First-principles data

r²SCAN+U+rVV10 predicts that AgCu2CoF8 (space group P1) has an elastic constant (C24) of 15.0 GPa, an elastic constant (C25) of 4.5 GPa, an elastic constant (C26) of -6.8 GPa, an elastic constant (C34) of -4.5 GPa, an elastic constant (C35) of 18.6 GPa and an elastic constant (C36) of -8.6 GPa.